{"compound": "WMoGe2Si2", "space_group": "Amm2", "method": "revPBE", "density of states within about 0.2 eV of the Fermi level [states/eV per atom]": 0.141}
{"compound": "HfTiN", "space_group": "#65", "system": "B substitutional on N (BN) (next to 4 Hf and 2 Ti), on 1 of 8 sublattice sites", "method": "PBE", "lattice constant a [Å]": 7.066, "lattice constant b [Å]": 7.582, "lattice constant c [Å]": 3.183, "mean distance from the doped site to its 6 nearest neighbours [Å]": 2.256, "change in volume per atom [%]": 1.938}
{"compound": "Ga₃Al₅Sb₇As", "space_group": "#1", "method": "PBE", "formation energy [eV per atom]": -0.18}
{"compound": "SrPd2As2", "space_group": "I4/mmm", "system": "(100) surface, 8.7 Å film", "method": "LDA", "density of states within about 0.2 eV of the Fermi level [states/eV per atom]": 0.408}
{"compound": "Pb4Se3S", "space_group": "Pm-3m", "method": "LDA", "volume [Å³ per atom]": 26.8}
{"compound": "B1 cesium iodide", "observed": "CsI (Pm-3m): band gap = 6.0 eV", "method": "HSE06@PBE", "computed smallest direct gap [eV]": 4.932}
{"compound": "CoIrCl₆", "space_group": "#5", "system": "free-standing 2D crystal, 1L", "method": "rev-vdW-DF2", "cleavage energy [J/m²]": 0.23}
{"compound": "LiPdGa₂", "space_group": "#225", "system": "neutral Pd vacancy (VPd), relative to the pure elements, supercell of 32 atoms", "method": "SCAN", "remark": "doubtful: it includes the strain energy of another functional's geometry", "formation energy [eV]": 2.58}